Calculated properties

Compound & Space group & System & Functional & Remark & Result & expt. \\
\hline
FeRuSrO$_{6}$ & P312, no. 149 & Fe-site Mn (MnFe), 1 in 6 & PBEsol+DMFT & - & largest lasting moment of a d shell in the paramagnet 2.882 μB; largest instantaneous moment of a d shell 3.130 μB & - \\
Pb4Se3Te & P4/mmm & (110) surface, 6.2 Å film & r2SCAN meta-GGA & - & electron affinity 3.09 eV & - \\
Y2CuAgSe4 & Pm & - & PET-OMat-S (machine-learned potential) & - & shear modulus (Hill average) 21.93 GPa; Young's modulus (Hill average) 57.09 GPa; highest zone-centre vibration of the computed cell 202.0 cm⁻¹; energy of mixing from YCuSe2 and YAgSe2 in the P2/m structure 12.28 meV/atom; Poisson's ratio (Hill average) 0.302; longitudinal speed of sound in a polycrystal 3.734 km/s & - \\
Zn$_{2}$Ni$_{2}$Ca$_{3}$Sb$_{4}$ & P$\bar{3}$m1, no. 164 & Zn-site Al (AlZn), 1 in 6 & DFT (PBEsol) & - & substitution energy -0.17 eV & - \\
Ruddlesden-Popper SnBa$_{2}$O$_{4}$ & I4/mmm, no. 139 & O-site C (CO) (next to 1 Sn), 1 in 20 & DFT (PBEsol) & - & substitution energy 8.06 eV & - \\
(110) RhIr$_{2}$Fe surface & Pmm2, no. 25 & 4.3 Å film & DFT (PBEsol) & not the ground state & surface energy 2.46 J/m² & - \\
(110) AuV$_{8}$ surface & I4/mmm, no. 139 & 6.3 Å film & vdW-DF3-opt1 & - & work function 4.82 eV & - \\
WP2 & C2/m & V substituting for W, 1 in 12 & r²SCAN+SOC & - & density of states within about 0.4 eV of the Fermi level 0.323 states/eV per atom & - \\
TiVZn4 & P4/mmm & (110) surface, 9.6 Å film & DFT (PBEsol) & doubtful & mean distance to the nearest neighbour 2.606 Å; distance between the film's outermost nuclei 7.869 Å; shortest distance between two atoms 2.549 Å & - \\
(11$\bar{2}$0) Cu$_{2}$NiCo surface & R$\bar{3}$m, no. 166 & 7.4 Å film & r2SCAN meta-GGA & - & calculated band gap 0.00 eV & - \\
LaVNiP2 & I-4m2 & (100) surface, 3.8 Å film & HSE06 hybrid DFT & - & ionization potential 4.12 eV & - \\
L12 InPt$_{3}$ & Pm$\bar{3}$m, no. 221 & In-site vanadium, 1 in 8 & HSE06 hybrid DFT & - & substitution energy -0.48 eV & - \\
Bi$_{3}$Sr$_{2}$ & C2/m, no. 12 & Bi-site Ag (AgBi) (9-fold site), 1 in 15 & r2SCAN meta-GGA & - & substitution energy 0.26 eV & - \\
(100) TaB$_{2}$ surface & I4$_{1}$/amd, no. 141 & 6.4 Å film & r²SCAN+rVV10 & - & calculated band gap 0.00 eV & bulk TaB2 (P6/mmm): band gap 0 eV (metallic, no gap) \\
(100) NaK$_{2}$I$_{3}$ surface & Immm, no. 71 & 4.8 Å film & SCAN+rVV10 & - & ionization potential 6.10 eV & - \\
Tl$_{9}$GdTe$_{6}$ & I4/m, no. 87 & Tl-site Cd (CdTl) (9-fold site), 1 in 18 & r2SCAN meta-GGA & - & substitution energy 0.68 eV & - \\
CaIn6Sn & P4/mmm & Cd substituting for In (site 1 of 2), 1 in 24 & r²SCAN+D3(BJ) & doubtful & density of states within about 0.4 eV of the Fermi level 0.398 states/eV per atom & - \\
(11$\bar{2}$0) InNiNb$_{4}$C$_{2}$ surface & P$\bar{6}$m2, no. 187 & 7.8 Å film & HSE06 hybrid DFT & - & calculated band gap 0.00 eV & - \\
Cs2AgAuTe2 & P-6m2 & (11-20) surface, 9.5 Å film & revTPSS & - & electron affinity 2.07 eV & - \\
MgSn5Te6 & C2/m & (010) surface, 6.6 Å film & HSE06 hybrid DFT & - & calculated band gap 0.00 eV & - \\
ScY$_{2}$N$_{3}$ & Immm, no. 71 & N-site Se (SeN) (site 2 of 2), 16.7% Se & DFT-LDA & - & calculated widest gap near the Fermi level 0.282 eV; calculated gap between filled and empty levels 0.000 eV & - \\
Cr2Al & P-3m1 & (10-10) surface, 7.0 Å film & HSE06 hybrid DFT & doubtful: it includes the strain energy of another functional's geometry & surface energy 3.59 J/m² & - \\
ordered TiSnS$_{0.5}$Se$_{3.5}$ & P3m1, no. 156 & neutral Se self-interstitial ($\mathrm{Se_{i}}$), 36-atom cell, from the pure elements & optB86b-vdW & doubtful: it includes the strain energy of another functional's geometry & formation energy 1.12 eV & - \\
Sr2LaMn2O7 & I4mm & - & PBEsol+DMFT & - & largest lasting moment of a d shell in the paramagnet 3.502 μB; largest instantaneous moment of a d shell 3.675 μB & - \\
NiYB$_{4}$ & I4/mmm, no. 139 & B-site Al (AlB) (3-fold site), 1 in 16 & r2SCAN meta-GGA & - & density of states within about 0.4 eV of the Fermi level 0.256 states/eV per atom & - \\
Ga5AlAs2Sb4 & Cm & neutral H interstitial, 36-atom cell, from the pure elements & DFT (PBEsol) & - & formation energy 1.03 eV & - \\
Cs$_{4}$F$_{3}$Br & Pmmm, no. 47 & - & HSE06 hybrid DFT & - & calculated band gap 5.73 eV & - \\
NaBaAgSnSe4 & I-4 & (100) surface, 11.1 Å film & N12-SX & - & ionization potential 5.97 eV & - \\
La$_{4}$H$_{8}$Br$_{3}$Cl & Pm, no. 6 & - & vdW-DF-cx & doubtful: it includes the strain energy of another functional's geometry & formation energy -1.33 eV per atom & - \\
TmSeO3Cl & Pnma & (010) surface, 6.9 Å film & HISS & - & net magnetic moment 0.33 μB per atom & - \\
(10$\bar{1}$0) Sn$_{2}$In$_{3}$RhSc$_{3}$ surface & P$\bar{6}$2m, no. 189 & 19.0 Å film & r²SCAN+SOC & - & density of states within about 0.2 eV of the Fermi level 0.376 states/eV per atom & - \\
(0001) Zn$_{3}$Au$_{3}$Ca surface & P6$_{3}$/m, no. 176 & 8.4 Å film & DFT (PBEsol) & - & calculated band gap 0.00 eV & - \\